Computed values

## amorphous indium gallium oxide with an atomic In:Ga ratio of 1:1, O atom (bonded to 2 In and 2 Ga at 1.90 to 2.39 Å), defect-free, quenched sample 2
LAK on r2SCAN geometries results
remark: such values missed their lab check; a learned potential made the glass
NQCC C_Q for ¹⁷O: 3.31 MHz